First-principles data

Sr$_2$Rh$_3$PtGa$_4$ [P$\bar{4}$m2, no. 115] / HSEsol / density of states N(E) averaged over approximately E$_F$ ± 0.4 eV 0.308 states/eV per atom
HfZr$_2$PtAu$_2$Al$_3$ [Amm2, no. 38] / HSE / density of states N(E) averaged over approximately E$_F$ ± 0.4 eV 0.280 states/eV per atom / polycrystalline shear modulus in the Voigt-Reuss-Hill approximation 81.77 GPa / VRH-averaged elastic modulus E 208.6 GPa / Poisson's ratio (Hill) 0.275
RuPt4NiGe4 [Amm2], neutral Ge vacancy (next to 6 Pt and 1 Ru), 30-atom cell / GGA-PBEsol / density of states N(E) averaged over approximately E$_F$ ± 0.4 eV 0.524 states/eV per atom
TbRh3B2 [#191], substitutional carbon impurity at the boron site (C_B), site fraction 1/12 / GGA-PBEsol / density of states N(E) averaged over approximately E$_F$ ± 0.4 eV 1.276 states/eV per atom / spin polarization P close to the Fermi level -70.09 % / net spin magnetic moment per cell 35.74 Bohr magnetons / maximum local spin moment 5.894 Bohr magnetons
Zr$_5$S$_8$ [R$\bar{3}$m, no. 166] / HISS (remark: doubtful) / density of states N(E) averaged over approximately E$_F$ ± 0.4 eV 0.304 states/eV per atom
Ba$_2$Pt$_5$Au$_5$ [Pmmm, no. 47], palladium incorporated on the gold sublattice (Pd$_{\mathrm{Au}}$) (6-fold site), substitution level 1/10 / HSE / density of states N(E) averaged over approximately E$_F$ ± 0.4 eV 0.374 states/eV per atom
MgLa$_3$O [Pm$\bar{3}$m, no. 221] / HSE12 / density of states N(E) averaged over approximately E$_F$ ± 0.4 eV 0.647 states/eV per atom
Zr$_4$InC$_2$Se [P$\bar{6}$m2, no. 187] / HSE / density of states N(E) averaged over approximately E$_F$ ± 0.4 eV 0.185 states/eV per atom
Hf$_3$Zr$_2$V$_3$N$_8$ [R3m, no. 160] / optB88-vdW (remark: doubtful: the cell's symmetry or starting geometry may have kept it from a lower structure) / density of states N(E) averaged over approximately E$_F$ ± 0.4 eV 0.553 states/eV per atom
Ca2Pd3Si [R-3m], Ge substituting for Si, 12.5% Ge / MS1 / density of states N(E) averaged over approximately E$_F$ ± 0.4 eV 0.346 states/eV per atom
Fe$_2$Al$_3$Si [Fd$\bar{3}$m, no. 227], thallium incorporated on the aluminum sublattice (Tl$_{\mathrm{Al}}$), substitution level 1/12 / HISS / density of states N(E) averaged over approximately E$_F$ ± 0.4 eV 0.258 states/eV per atom
Sc6Ir3RhSn2 [I4mm] / GGA-PBEsol / density of states N(E) averaged over approximately E$_F$ ± 0.4 eV 0.476 states/eV per atom / enthalpy of mixing ΔH$_{mix}$ from the P4/mmm end members Sc$_3$Ir$_2$Sn and Sc$_3$Rh$_2$Sn -2.038 meV/atom
Hf$_3$Ti$_2$Pt$_3$ [P6$_3$/mcm, no. 193], neutral boron interstitial (B$_{\mathrm{i}}$), cell size N$_{atoms}$ = 32 / r²SCAN / density of states N(E) averaged over approximately E$_F$ ± 0.4 eV 0.821 states/eV per atom
Sr$_2$AgCu$_3$As$_4$ [C222, no. 21] / HSE / density of states N(E) averaged over approximately E$_F$ ± 0.4 eV 0.244 states/eV per atom
CoNi$_4$ [C2/m, no. 12] / BLYP / density of states N(E) averaged over approximately E$_F$ ± 0.4 eV 1.323 states/eV per atom / spin polarization P close to the Fermi level -68.05 % / maximum local spin moment 1.640 Bohr magnetons
Sr$_3$Ta$_2$O$_7$ [I4/mmm, no. 139] / MS-B86bl / density of states N(E) averaged over approximately E$_F$ ± 0.4 eV 0.214 states/eV per atom
La5Si3O [P63/mcm], Cl substituting for O, 1 in 4 / TASK / density of states N(E) averaged over approximately E$_F$ ± 0.4 eV 0.514 states/eV per atom
Co2Al5 [P63/mmc], Pb substituting for Co (12-fold site), 1 in 8 / OFR2 / density of states N(E) averaged over approximately E$_F$ ± 0.4 eV 0.382 states/eV per atom
Pt$_2$Ni$_6$Ge$_3$Si$_5$ [Pm, no. 6], neutral silicon monovacancy (V$_{\mathrm{Si}}$) (site 4 of 5), cell size N$_{atoms}$ = 32 / SG4 / density of states N(E) averaged over approximately E$_F$ ± 0.4 eV 0.328 states/eV per atom
Co$_2$Al$_2$Ge [P$\bar{3}$m1, no. 164] / r²SCAN / density of states N(E) averaged over approximately E$_F$ ± 0.4 eV 0.589 states/eV per atom
Pt$_4$Zn$_3$Ga [C2/m, no. 12] / GGA-PBEsol / density of states N(E) averaged over approximately E$_F$ ± 0.4 eV 0.217 states/eV per atom
V2MoSi [Ama2], neutral Mo vacancy, 32-atom cell / HSE / density of states N(E) averaged over approximately E$_F$ ± 0.4 eV 0.448 states/eV per atom
Ti$_2$Mo$_2$Rh [I4/mmm, no. 139], niobium incorporated on the molybdenum sublattice (Nb$_{\mathrm{Mo}}$), substitution level 1/10 / HSE / density of states N(E) averaged over approximately E$_F$ ± 0.4 eV 0.325 states/eV per atom
Zr$_4$AlN$_3$ [P6$_3$/mmc, no. 194], neutral aluminum on the nitrogen site (Al$_{\mathrm{N}}$) (site 2 of 2), cell size N$_{atoms}$ = 48 / GGA-PBEsol / density of states N(E) averaged over approximately E$_F$ ± 0.4 eV 0.291 states/eV per atom